Simulation summary

compound	symmetry	case	method	calculated E_g [eV]
HfWN2	P-6m2	biaxial ε_∥ = +1%, (10-10) plane	DFT-LDA	0.0